1. Mg4ZrGeO8 [I-4]: DFT-LDA volume 12.6 Å³ per atom